Calculated properties

## C [Fd-3m], Be on C's site next to N on C's site, charge 0, spin 1/2, about Cs symmetry, nucleus: C with 4 C at 1.49 to 1.55 Å, 1.49 Å from the atom with the most spin
HSE results
principal ¹³C hyperfine coupling constant of smallest magnitude: -8.45 MHz
middle principal component of the carbon-13 HFC tensor (ordered by magnitude): -13.5 MHz
principal ¹³C hyperfine coupling constant of largest magnitude: -14.6 MHz
core-polarization contribution to the ¹³C isotropic hyperfine coupling constant: 0.04 MHz

## 4H-carborundum, complex formed by a magnesium-for-silicon substitution and a carbon-on-silicon antisite, 4H polytype, charge +1, spin 3/2, on the hexagonal site of Si and the quasi-cubic site of Si, about Cs symmetry, nucleus: C with 3 C at 1.42 to 1.55 Å, part of the defect, 2.71 Å from the atom with the most spin
HSE results
principal ¹³C hyperfine coupling constant of smallest magnitude: -0.02 MHz
middle principal component of the carbon-13 HFC tensor (ordered by magnitude): 2.73 MHz
principal ¹³C hyperfine coupling constant of largest magnitude: 3.20 MHz
core-polarization contribution to the ¹³C isotropic hyperfine coupling constant: 1.63 MHz